Computed values

crystal	system	theory	remark	smallest bond length d(Mo–O) [Å]	maximum Mo–O bond length [Å]	smallest bond length d(Mo–Cl) [Å]	maximum Mo–Cl bond length [Å]	distance from adsorbate Mo to the bonded surface Pd atom [Å]	vertical offset Δz from the highest non-H atom of the pre-adsorption surface [Å]
adsorbate-free Pd(111)	Mo atom (bonded to 2 O and 2 Cl, and to Pd of the surface) of intact adsorbed MoO2Cl2, coverage 0.95 per nm²	r²SCAN+rVV10	at best metastable, as a reacted form is lower	1.69	1.73	2.43	2.46	2.52	2.4